Computed values

When the dissociative (e,2e) reaction of gas-phase MoOClI leading to neutral MoOCl and the I⁺ ion is calculated with r2SCAN-D4//ωB97X-D3(BJ) (remark: not checked against measurements; includes a large, rough spin-orbit shift), the thermochemical reaction threshold ΔE(0 K) is 13.51 eV.
When the gas-phase dissociative electron attachment e⁻ + AlCpH2 → AlH2 + Cp⁻ is calculated with CCSD(T)//ωB97X-D3(BJ) (remark: not checked against measurements), the thermochemical reaction threshold ΔE(0 K) is 1.60 eV.
We ran ωB97M-V//ωB97X-D3(BJ) on the gas-phase dissociative electron attachment e⁻ + Zr(NMe2) → Zr + NMe2⁻ (remark: not checked against measurements; a ground state's spin is unsure; an atom's spin-orbit lowering may be too small) and found that its thermochemical reaction threshold ΔE(0 K) is 2.96 eV.
We ran r2SCAN-D4//ωB97X-D3(BJ) on the process e⁻ + InH(OH2) → InH⁻ + H2O (DEA, gas phase) (remark: not checked against measurements) and found that its thermochemical reaction threshold ΔE(0 K) is -0.15 eV.